First-principles data

Crystal & Space group & Theory & Density of states within about 0.4 eV of the Fermi level [states/eV per atom] & Spin polarisation near the Fermi level [%] & Largest spin moment on one atom [μB] \\
\hline
trigonal V$_{4}$Ti$_{2}$CN$_{5}$ & P3m1 & TM & 0.479 & 1.24 & 0.560 \\